Calculated properties

Crystal & Space group & Case & measured & Method & Result \\
\hline
MgCuAgZn6 & Cm & +1.5% biaxial strain in the (010) plane, other dimensions held & - & r²SCAN+D3(BJ) & near-Fermi-level density of states (DOS, window half-width ≈ 0.2 eV) 0.259 states/eV per atom \\
cinnabar-type mercuric selenide & - & under 2 GPa pressure & HgSe (F-43m) at ambient pressure: band gap 0.0 eV (zero-gap material) & HSE06 & calculated energy band gap 1.21 eV \\
Hf6CoSe2 & P-62m & - & - & HSE06 & elastic stiffness c33 240.1 GPa; elastic stiffness c44 97.51 GPa; Poisson's ratio (Voigt–Reuss–Hill average) 0.255; longitudinal wave velocity of the polycrystalline aggregate 4.420 km s⁻¹; S-wave velocity of the polycrystalline material 2.535 km s⁻¹; Debye temperature (elastic) 316.3 K \\
Cd3Zn2Te4Se & Cm & at 6 GPa & - & revM06 & calculated Eg^dir 3.334 eV \\